DFT results

| compound | symmetry | case | functional | remark | result |
|---|---|---|---|---|---|
| gas-phase dissociative electron attachment e⁻ + SiH2(OSiMe3) → SiH2⁻ + OSiMe3 | - | - | ωB97M-V//ωB97X-D3(BJ) | not checked against measurements | thermochemical threshold at 0 K 3.38 eV |
| reaction Rh(acac)(CO)2* → Rh(CO)2* + acac* on Rh(111) precovered with 10.2 O per nm² | - | 1.57 nm² cell, acac: acetylacetonate | optB88-vdW//rev-vdW-DF2 | the same calculation in rev-vdW-DF2 missed its lab check on clean surfaces' barriers; a lower path may have been missed; any barrier to entering the layer is left out | E_a,app (from the gas-phase reactant) -0.56 eV |
| Pca2₁ ZrO2 with 3.12% Ga on cation sites and 1.56% F on anion sites | - | stress-free, one quasi-random Zr31GaO63F cell, uniform polarization reversal with oxygen crossing the cation planes, through Pbcm | r2SCAN+rVV10 | - | volume per cation site at the transition state 32.98 Å3; calculated VBM–CBM gap (at the transition state) 4.5 eV |
| hexagonal La2O3 | - | Mn_La center, net spin 4 μB at charge 0 and 5 μB at charge -1 | DD-r2SCAN | such values missed their lab check | E(q = 0, R_eq of q = -1) − E(q = 0, R_eq of q = 0) 1.88 eV; E(q = -1, R_eq of q = 0) − E(q = -1, R_eq of q = -1) 2.58 eV |
| bare CoSi2(111), ending in a Si-Co-Si trilayer | - | surface Co atom (bonded to 7 Si, and to Si of the adsorbate; 0.4 Å below the adsorbate-free surface's top heavy atom) beside intact adsorbed SiH2(NMe2)2, coverage 0.91 per nm² | r2SCAN+rVV10 | partly dissociated, with a bond stretched by over 18% | shortest Co-Si bond distance 2.28 Å; longest Co–Si bond length 2.43 Å; bond length between surface Co and adsorbate Si 2.36 Å |
| reaction [Pt(NH3)3(H2O)]²⁺ + NH3 ⇌ [Pt(NH3)4]²⁺ + H2O in aqueous solution | - | - | ωB97M-V/SMD//B3LYP-D4 with 12 explicit outer waters | this method missed its lab check; the method's mean absolute error on like measurements is 1.8 log units | base-10 logarithm of the binding constant K at 25 °C 10.1; standard Gibbs free energy of reaction at 25 °C -57.9 kJ mol⁻¹ |
| monoclinic HfO2, space group P21/c, doped with calcium (6.25% of cation sites) and containing 3.12% compensating oxygen vacancies | - | clamped to the polar phase's (001) plane at +2% biaxial strain, in its own lowest orientation, one quasi-random Hf30Ca2O62 cell | DFT (LDA) | not checked against measurements | orientationally averaged static dielectric constant, clamped cell 16.9; out-of-plane static dielectric constant at constant strain, long and twofold axes lying in the film plane 18.9; mean electronic dielectric constant 4.83; lowest principal clamped static permittivity ε^S 14.6; intermediate principal static dielectric constant at constant strain 17.2; highest principal static k value at fixed strain 19.0 |
| H-passivated Ge(100)-2×1 surface (one H per dimer atom) relative to amorphous SiO2 with 4.1 OH groups per nm² | - | initial uptake of Ge2H6 with no inhibitor, precursor at 10 Pa | transition-state theory on ωB97M-V//r2SCAN+rVV10 (no better than guessing on published processes) | r2SCAN+rVV10 missed its lab check on sticking probabilities; first steps on ideal surfaces, not a film's selectivity; one patch of a glass that a learned potential made; the slab has a lower form; this approach missed its lab check on selectivity; uptake on H-terminated Ge may be too low | log10 of the uptake rate on hydrogen-terminated germanium relative to SiO2 at 400 °C -3.0; log10 of the uptake rate on hydrogen-terminated germanium relative to SiO2 at 500 °C -2.5; log10 of the uptake rate on hydrogen-terminated germanium relative to SiO2 at 600 °C -2.2 |
| silicon (001) (clean, 2x1 reconstruction) | - | band of the Si-H stretch of SiH bonded to two Cl and Si (one mode per cell) at the reacting site after the step SiH2Cl2(g) → SiHCl2* + H* (at the two atoms of one dimer (bare Si and bare Si)), 2.4 nm² cell | r2SCAN+rVV10 | the product may have lower forms | average length of the stretching bonds 1.482 Å; Cartesian harmonic force constant k coupling the two atoms along their bond 16.9 eV/Å² |
| bcc W(110)/W(110) interface with 15.8 × 10¹⁴ O atoms/cm² between the two sides | - | listed from the bottom up, close-packed rows parallel | PBEsol + spin-orbit coupling + Landauer transport | the same calculation in r2SCAN missed its lab check on sharp joins of pure metals; an idealized interface | Sharvin-corrected specific resistance 5.14 fΩ m²; average electron reflection coefficient 79.3 %; G/A (Landauer) 0.1544 ×10¹⁵ S/m² |
| adsorbed H2S on bare Ir(111) | - | coverage 0.98 per nm², intact | rev-vdW-DF2 | the same calculation in r2SCAN+rVV10 missed its lab check; at best metastable, as a reacted form is lower in r2SCAN+rVV10 | adsorption energy (negative if bound) -1.07 eV |
| α-Al2O3 | R-3c | Si_Al–H_i complex, in its lowest form at each charge | DFT-HSE06 | not checked against measurements | lowest principal value of the force dipole tensor at defect charge q = 0 (positive when it dilates the crystal) 0.4 eV; intermediate principal elastic dipole component, charge 0 (sign convention: positive = expansive) 7.1 eV; P_1 in the 0 charge state (elastic dipole principal values ordered P_1 ≥ P_2 ≥ P_3, positive for dilatation of the crystal) 24.4 eV |
| the reaction CHOH* → CH* + OH* on Ru(10-11) | - | - | rev-vdW-DF2 | not checked against measurements | Δ_rE for separately adsorbed species -1.75 eV |
| MgO | Fm-3m | interstitial Al, charge +3 | DFT-r2SCAN | - | shortest Al–O distance around Al (×4) 1.72 Å; force constant k of the Al–O stretch (4 nearest O atoms) 20.1 eV/Å²; shortest Al–Mg distance around Al (×4) 2.33 Å; force constant k of the Al–Mg stretch (4 nearest Mg atoms) 9.5 eV/Å² |
| conversion of MoF5(g) + 5/8 Si2H6(g) into Mo(s) + 5/4 SiF4(g) + 15/8 H2(g) | - | - | rev-vdW-DF2 | this method missed its lab check, putting depositions too far uphill | electronic energy of reaction -5.89 eV; Δ_rG at 200 °C, p_i = 1 bar for every gas -6.38 eV; Δ_rG at 300 °C, p_i = 1 bar for every gas -6.48 eV; Δ_rG at 400 °C, p_i = 1 bar for every gas -6.57 eV |
| H interstitial in amorphous In-Ga-Zn-O (In:Ga:Zn = 3:2:1) | - | 174-atom sample no. 6, Fermi level at the conduction band minimum, against ½H2 | HSE06 (relaxed in HSE06) | a learned potential made the glass; the activation energy is too high, to judge by measurements | E_form,min + E_mig (long-range), charge +1 0.24 eV |